Compound; Case; Method; Result
bixbyite-structured In2O3 (111) surface without adsorbates; etch step HF(g) → F (on 2 In) + H (on 1 O) (HF splitting its H-F bond, starting over In and O), simulation box with 1.78 nm² in-plane area; r2SCAN+rVV10; "HOMO level of the slab before the etch step (E_vac = 0) -6.52 eV; lowest unoccupied orbital energy of the initial slab on the absolute vacuum scale -5.14 eV; shift in the cell's outward dipole moment in the adsorbed-product state, referenced to the surface before the step 0.13 e Å"
fluorinated (0001)-oriented alpha-phase Al2O3, fluorine areal density 15.3×10¹⁴ cm⁻²; periodic surface cell, 1.37 nm² in area; r2SCAN+rVV10; "highest occupied state of the slab relative to the vacuum level -9.32 eV; conduction band minimum of the slab relative to vacuum -1.61 eV"